First-principles data

TiSi2-type titanium digermanide, +1% biaxial strain in the (001) plane, other dimensions held by PBEsol+DMFT → long-time d-shell moment in the paramagnet (maximum over sites) 0.102 μ_B, largest instantaneous d-shell moment m_inst 1.638 μ_B, m*/m_band 1.117
ZrRu2Si2 in I4/mmm by PBEsol+DMFT → long-time d-shell moment in the paramagnet (maximum over sites) 0.020 μ_B, largest instantaneous d-shell moment m_inst 1.417 μ_B, m*/m_band 1.069